Simulation summary

At the MEAM (force field) level, rock-salt TiC (Fm-3m) (-0.75% uniaxial strain along [001]) shows a strain energy of 0.942 meV/atom and an applied uniaxial stress (σ > 0 for tension) of -3.768 GPa.
At the WC level, GeC (R-3m) (+3% biaxial strain in the (10-10) plane, other dimensions held) shows a strain energy of 26.17 meV/atom and a half-trace of the in-plane stress tensor (compression negative) of 11.22 GPa.
According to r²SCAN, BiGaO3 (Pcca) (+1.2% uniaxial strain along [001]) has a strain energy of 0.445 meV/atom and an applied uniaxial stress (σ > 0 for tension) of 0.848 GPa.
At the MACE-MPA-0 (machine-learned potential) level, AlCuNiTi (F$\bar{4}$3m) (+1% biaxial strain in the (001) plane) shows a strain energy of 1.139 meV/atom and a half-trace of the in-plane stress tensor (compression negative) of 1.402 GPa.
According to vdW-DF-C09, cesium hexafluoroaurate(V) (R$\bar{3}$) (-2% biaxial strain in the (10-10) plane) has a strain energy of 2.756 meV/atom and a half-trace of the in-plane stress tensor (compression negative) of -1.426 GPa.
At the r²SCAN level, InTlNa$_2$Br$_4$ (P2/m) (+1.5% uniaxial strain along [100]) shows a strain energy of 0.355 meV/atom and an applied uniaxial stress (σ > 0 for tension) of 0.243 GPa.
At the r²SCAN level, In$_4$N$_2$PSb (P3m1) (-1% biaxial strain in the (0001) plane) (remark: doubtful) shows a strain energy of 1.632 meV/atom.
According to GGA-PBEsol, Zn$_2$MgO$_3$ (I4/mmm) (+2.25% biaxial strain in the (001) plane, other dimensions held) has a strain energy of 9.416 meV/atom and a half-trace of the in-plane stress tensor (compression negative) of 7.653 GPa.
At the r2SCAN+rVV10 level, In$_3$NaP$_2$Te$_2$ (P$\bar{4}$m2) (-2% biaxial strain in the (001) plane) shows a strain energy of 5.033 meV/atom and a half-trace of the in-plane stress tensor (compression negative) of -1.337 GPa.
At the PET-OMAD-S (machine-learned potential) level, lonsdaleite elemental silicon (-3% biaxial strain in the (10-10) plane) shows a strain energy of 20.97 meV/atom and a half-trace of the in-plane stress tensor (compression negative) of -5.824 GPa.
According to r2SCAN+D3(BJ)-ATM+SOC, SnCu$_2$Cl$_6$ (R3) (+3% biaxial strain in the (0001) plane) has a strain energy of 7.764 meV/atom and a half-trace of the in-plane stress tensor (compression negative) of 1.702 GPa.
At the GGA-PBEsol level, Be$_4$CdS$_2$Se$_3$ (Imm2) (+3% uniaxial strain along [010], other dimensions held) shows a strain energy of 6.687 meV/atom and an applied uniaxial stress (σ > 0 for tension) of 3.945 GPa.
At the PET-OMat-S (machine-learned potential) level, Sn$_2$Ge$_3$SiN$_8$ (R3m) (+0.75% uniaxial strain along [0001]) shows a strain energy of 0.699 meV/atom and an applied uniaxial stress (σ > 0 for tension) of 2.699 GPa.
According to PET-OMat-S (machine-learned potential), YSH (P$\bar{6}$m2) (+1.6% biaxial strain in the (11-20) plane) has a strain energy of 4.475 meV/atom and a half-trace of the in-plane stress tensor (compression negative) of 2.917 GPa.
At the HSE level, Cu$_2$GeS$_2$Se (Imm2) (+1% biaxial strain in the (001) plane) shows a strain energy of 1.106 meV/atom and a half-trace of the in-plane stress tensor (compression negative) of 0.897 GPa.
At the r²SCAN level, lanthanum yttriate (P$\bar{3}$m1) (+2% uniaxial strain along [0001]) shows a strain energy of 1.899 meV/atom and an applied uniaxial stress (σ > 0 for tension) of 2.213 GPa.